Computed values

## uncharged aqueous species [MoOF(OH)2(H2O)2], distorted octahedral geometry, doublet spin state
B3LYP-D4/C-PCM with no outer waters results
Mo–F bond distance: 1.970 Å
bond distance between molybdenum and the oxo oxygen: 1.686 Å
d_min(Mo–OH): 1.930 Å
longest Mo–O(hydroxide) bond length: 1.943 Å
shortest Mo–O_w bond distance: 2.208 Å
largest Mo–O_w bond distance: 2.416 Å